Simulation summary

* tetragonal NbSn<sub>2</sub> (001) surface in I4/mmm, 9.3 Å film: DFT-r2SCAN surface energy σ 1.03 J/m^2
* tetragonal ScMnPb in P4/nmm: HISS cell volume per atom 22.5 Å3/atom